Simulation summary

We ran r2SCAN on AuCu3-type Ga3Lu and found that its shear modulus is 40 GPa and its Young's modulus of elasticity is 103 GPa. When SrCu3Sn4O12 (Im-3) is calculated with Boltzmann equation in r2SCAN+U, the coherence fraction κC/κL at 300 K (r2SCAN+U, BTE) is 4.00 % and the mean relative phonon linewidth at 300 K (BTE, r2SCAN+U) is 1.10 %. When Al3Co7 (C2/m, monoclinic) is calculated with r2SCAN, the transport spin polarisation Pt (negative for minority spin) is 82 %, the smallest principal value of the plasma frequency tensor is 4.97 eV, the intraband plasma frequency maximised over crystal directions is 5.92 eV, the ρλ product is 11.1 10⁻¹⁶ Ω m², the ρλ along the best axis is 8.3 10⁻¹⁶ Ω m² and the ρ0λ along the worst transport axis is 14.6 10⁻¹⁶ Ω m². When HfNiGe (Pnma) is calculated with r2SCAN, the computed Eg is 0.00 eV. We ran r2SCAN+U, with HSE06's ε∞ on Cu5O2(AsO4)2 (P-1) and found that its maximum phonon frequency ω_max at Γ (with NAC) is 896 cm⁻¹ and its birefringence in the static limit is 0.639. We ran r2SCAN on Al2SrSiO3N2 (P2_12_12_1, orthorhombic) and found that its lattice contribution to the thermal conductivity at 300 K, maximized over direction (Boltzmann equation, r2SCAN functional) is 3.16 W/m-K, its direction-averaged phonon thermal conductivity of the isotopically pure crystal at 300 K from the Boltzmann transport equation with r2SCAN is 2.84 W/m-K, its four-phonon contribution to the total scattering rate of heat-carrying phonons at 300 K (BTE, r2SCAN) is 11.5 %, its mean free path above which phonons carry half of the heat at 300 K (Boltzmann transport, r²SCAN) is 7.9 nm, its κph,a (300 K, r2SCAN BTE) is 3.05 W/m-K and its b-axis κl at T = 300 K obtained by solving the BTE with the r²SCAN functional is 3.16 W/m-K. When the (11-20) surface plane of Ga(IO3)3 (gallium iodate) (P6_3, hexagonal) is calculated with r2SCAN (remark: perhaps lowered by a distortion), the specific surface energy is 0.49 J/m2. We ran r2SCAN on the (013) surface plane of AlTb2 (Pnma, orthorhombic) and found that its specific surface energy is 1.14 J/m2. We ran r2SCAN on Nb4KO4F2 (P4/mmm, tetragonal) and found that its D_calc is 5.74 g/cm^3, its signed distance to the hull of all other phases (positive above) is 189 meV/atom, its cohesion energy is 5.97 eV atom⁻¹ and its total DOS at the Fermi energy is 0.16 per eV per atom. We ran Boltzmann equation in r2SCAN, with Tb's mass set to 138.9 on Tb2C2Te (C2/c, monoclinic) (temperature: 300, grain: 20, mass of: Tb, mass: 138.9) and found that its mean relative phonon linewidth at 300 K (BTE, r2SCAN, one element's mass changed) is 2.32 %, its share of κ_lat due to interband phonon tunnelling at 300 K (r2SCAN, Boltzmann equation, mass substitution on one element) is 5.25 %, its r2SCAN BTE 4ph share of heat-carrying phonon scattering at T = 300 K with mass substitution on one element is 12.4 % and its κ-weighted median phonon MFP at 300 K with mass substitution on one element (Boltzmann transport, r2SCAN meta-GGA) is 11.1 nm. We ran r2SCAN on GaSc (Cmcm, orthorhombic) and found that its computed Eg is 0.00 eV. We ran HSE06 on CdAsP (I2_12_12_1, orthorhombic) and found that its κ_lat (a axis, 300 K, HSE06 BTE) is 5.70 W/m-K, its lattice contribution to the thermal conductivity along b at 300 K (Boltzmann transport, HSE06 hybrid functional) is 3.37 W/m-K, its phonon thermal conductivity along c at 300 K from Boltzmann transport calculations with the HSE06 hybrid functional is 3.94 W/m-K, its Λ at κ_cum/κL = 0.5 (HSE06 phonon BTE, 300 K) is 75.7 nm, its orientation-averaged phonon thermal conductivity at 300 K excluding phonon-isotope scattering (BTE with the HSE06 hybrid functional) is 4.38 W/m-K and its proportion of heat-carrying phonon scattering due to 4-phonon interactions at 300 K (Peierls-Boltzmann equation, HSE06 hybrid functional) is 7.3 %. We ran r2SCAN on CsPb12 (I4/mmm) and found that its phonon-limited resistivity at 300 K along the most conductive direction (r2SCAN) is 91.82 μΩ cm, its maximum-to-minimum directional resistivity ratio from the r²SCAN functional is 1.33, its Ziman resistivity ρe-ph at T = 77 K (r²SCAN) is 27.16 μΩ cm, its temperature coefficient of the phonon-limited resistivity at 300 K in r2SCAN is 0.335 % per K, its r2SCAN Drude scattering time τ at 300 K is 2.6 fs and its unscreened plasma frequency ωp from the r²SCAN functional is 4.12 eV. We ran Boltzmann equation in r2SCAN+rVV10 on In3AgSb2Te2 (P-4m2, tetragonal) (remark: without scattering by electrons) and found that its max-to-min anisotropy ratio of the phonon thermal conductivity at 300 K from r²SCAN BTE calculations is 1.61, its lowest principal lattice thermal conductivity at 300 K from the phonon Boltzmann equation with r2SCAN force constants is 1.94 W/m-K and its isotropic average of the lattice thermal conductivity tensor at 300 K (Boltzmann transport, r2SCAN meta-GGA) is 2.72 W/m-K. We ran r2SCAN+rVV10 on the (110) surface plane of PdCs3F5 (P4/mbm, tetragonal) and found that its specific surface energy is 0.37 J/m2. When Ga2Ta5As (Fmmm, orthorhombic) is calculated with r2SCAN+rVV10, the D_calc is 14.21 g/cm^3, the signed distance to the hull of all other phases (positive above) is 12 meV/atom, the cohesion energy is 6.71 eV atom⁻¹ and the total DOS at the Fermi energy is 0.56 per eV per atom. We ran r2SCAN on brownmillerite dicalcium aluminate and found that its static dielectric constant ε0 is 11.6. We ran r2SCAN on the (10-4) surface plane of Lu6Te2S (P2_1/c, monoclinic) and found that its specific surface energy is 0.90 J/m2. When ordered Cd0.2Zn0.8O (I-4m2, tetragonal) is calculated with DD-r2SCANH with spin-orbit coupling, the difference between the lowest direct and fundamental band gaps (E_dir − Eg) in DD-r2SCANH is 0.00 eV. When CuN3 (copper(I) azide) (I4_1/amd, tetragonal) is calculated with Meep, on r2SCAN+rVV10 with the gap of HSE06, the wire-grid PER at 193 nm is 15.5 dB and the pass-axis transmittance of the wire grid at 193 nm is 32 %. When Ag2HgSiSe4 (I-42m) is calculated with r2SCAN, the high-frequency dielectric constant ε∞ (r2SCAN) is 9.20. We ran r2SCAN on V4Sr4O11 (Pm, monoclinic) and found that its D_calc is 5.18 g/cm^3, its signed distance to the hull of all other phases (positive above) is 22 meV/atom and its cohesion energy is 5.95 eV atom⁻¹. We ran r2SCAN+rVV10 on the (010) surface plane of wurtz-stannite SnCdLi2S4 and found that its specific surface energy is 0.34 J/m2. We ran Meep, on r2SCAN with the gap of HSE06 on InBi3Se6 (R3m, rhombohedral) and found that its wire-grid PER at 193 nm is 9.0 dB and its pass-axis transmittance of the wire grid at 193 nm is 23 %.